Calculations on Bi₂PdSr₃ (Pnma, no. 62) with r2SCAN yield a density of 6.47 g/cm³, an energy above competing phases of -19 meV/atom and a cohesive energy of 3.35 eV/atom.
With r²SCAN+rVV10, we obtain for monoclinic TaSb₂(001)/monoclinic Lu₂WO₆(001) a shortest distance across of 1.92 Å and an interface dipole of 0.205 eV.